Computed values

C2CrMo2N2Nb (space group P-3m1) by DFT (PBEsol) → electronic density of states near the Fermi level (within about 0.4 eV) 0.403 states/eV per atom
HfTiNi (space group Pnma) by r2SCAN+rVV10 (remark: doubtful: the average over energy may be far from the value at the Fermi level itself, and can even change the other way) → electronic density of states near the Fermi level (within about 0.4 eV) 0.816 states/eV per atom
AgF6LiRb (space group P-31c) by DFT-LDA (remark: doubtful: the average over energy may be far from the value at the Fermi level itself, and can even change the other way) → electronic density of states near the Fermi level (within about 0.4 eV) 0.604 states/eV per atom
Fe4MnPd4Pt3 (space group Pmmm) by rMS-RPBEl (remark: not the ground state) → electronic density of states near the Fermi level (within about 0.4 eV) 0.715 states/eV per atom, spin polarization ratio near the Fermi energy -45.66 %, maximum atom-resolved spin moment 3.973 μ_B
ordered Hf2Fe2CuRhAl0.5In1.5 (space group Fmm2), +1% biaxial strain in the (001) plane by HSE12s → electronic density of states near the Fermi level (within about 0.4 eV) 0.257 states/eV per atom, spin polarization ratio near the Fermi energy 10.47 %
Au2Co2TeO6 (space group C2/m), +4.5% biaxial strain in the (010) plane by LDA+U → electronic density of states near the Fermi level (within about 0.4 eV) 0.061 states/eV per atom, spin polarization ratio near the Fermi energy 17.13 %, maximum atom-resolved spin moment 2.619 μ_B
Ge6HfPt6 (space group P6/mmm) by MS0 → electronic density of states near the Fermi level (within about 0.4 eV) 0.562 states/eV per atom
Zr3Bi2Sb (space group Cmcm) by r2SCAN meta-GGA → electronic density of states near the Fermi level (within about 0.4 eV) 0.563 states/eV per atom